compound & case & theory & remark & result \\
\hline
reaction Mo(N(CH3)2)4(g) + 2 chd(g) → Mo(s) + 2 cyclo[CH2CH2CH2CH2CHCH](g) + 4 CH3NCH2(g) & chd: 1,3-cyclohexadiene & ωB97M(2) with measured sublimation enthalpies & the same calculation in ωB97M-V missed its lab check & ΔH_298K for the reaction -0.16 eV \\
CNH2 on Si-terminated Mo5Si3(110) & - & RPBE//rev-vdW-DF2 & the same calculation in rev-vdW-DF2 missed its lab check & energy of formation from CH4(g), NH3(g) and H2(g) 1.46 eV \\
H_i in a-InGaZnO4 (quench rate 3 K/ps) & structure 3, 168 atoms per cell & r²SCAN + transition-state theory & a learned potential made the glass; not checked against measurements & H/D diffusivity ratio, DH/DD, at 100 °C 2.4; H/D diffusivity ratio, DH/DD, at 200 °C 1.9; H/D diffusivity ratio, DH/DD, at 300 °C 1.6; H/D diffusivity ratio, DH/DD, at 400 °C 1.5 \\
non-crystalline Al2O3 with 7.2 surface OH groups per square nanometer & reaction O-H* + SiMe2(nOct)(NMe2) → O-SiMe2(nOct)* + HNMe2 (SiMe2(nOct)(NMe2) = (dimethylamino)dimethyl(octyl)silane), 10 Pa gas pressure, 2.22 nm² cell & transition-state theory on r²SCAN+rVV10 & this method missed its lab check on sticking probabilities; a lower path may exist; crowded by its periodic images; one patch of a glass that a learned potential made; the slab has a lower form & lg(r_net / s⁻¹) per site, competing pathways excluded, T = 150 °C -1.1; lg(r_net / s⁻¹) per site, competing pathways excluded, T = 250 °C -1.3; lg(r_net / s⁻¹) per site, competing pathways excluded, T = 350 °C -2.0; lg(r_net / s⁻¹) per site, competing pathways excluded, T = 450 °C -2.5 \\
splitting of AlH(CH3)2I* into AlH(CH3)I* and CH3* on the Al3Ti(110) surface with aluminum as the outermost layer & - & harmonic transition-state theory on RPBE//rev-vdW-DF2 & only an estimate, as no saddle converged & log10 of the reverse rate constant in s⁻¹ at 300 °C, per site at unit coverages 7.8 \\
dried non-crystalline SiO2 with strained, surface-exposed Si and free OH at an areal density of 1.4 nm⁻² & C atom (in C2H5O; bonded to 3 H and C) of reacted Si(OEt)4 (split into C6H15O3Si (on O) and C2H5O (on Si)), adsorption density 0.69 nm⁻² & r²SCAN ΔSCF on r²SCAN+rVV10 geometries & not checked against measurements; one small patch, and a learned potential made the glass; the surface is metastable, as it has a lower form; other products may be lower & core-level C 1s binding-energy shift (relative to C bonded to 3 H and C in gaseous Si(OEt)4) 0.19 eV; initial-state part of the C 1s shift (relative to C bonded to 3 H and C in gaseous Si(OEt)4) 0.97 eV; final-state (screening) part of the C 1s shift (relative to C bonded to 3 H and C in gaseous Si(OEt)4) -0.78 eV \\
second transition state in the aqueous oxidation of the Si-Si bond of SiH(SiH3)F-SiH3 (a cluster model of silicon) by H2O2 & 3 further explicit waters, etchant at 1 mol/L, multistep oxidation; at this point: Si-O forms, Si-Si breaks, O-O breaks and H transfer & ωB97M-V/SMD//B3LYP-D4 & - & Wiberg bond index of the Si–Si bond to the leaving group 0.74; central Si atomic charge (IAO) 0.88 e; intrinsic atomic orbital (IAO) charge of the departing silicon 0.28 e \\
V_O in a TiN(001)/a-Ta2O5/TiN(001) stack & within the amorphous Ta2O5 layer, d = 7.4 Å from the electrode's outermost plane, interface 1, 2 Ta neighbours, 8.6×10¹³ cm^-2 & DFT-r2SCAN & one site in one model; not checked against measurements & formation energy with the electron reservoir at the electrode Fermi level and O2 molecules as the atomic reservoir 6.13 eV; energy change for transferring the O from this site into the electrode in place of an inner N, which shifts towards or into the interface (negative when favourable) 6.62 eV; energy to transfer this site's O onto an already vacant N site of the electrode (negative if energetically favourable) 1.41 eV; energy to move O from this site to the nearer interface (negative if favorable) 2.74 eV \\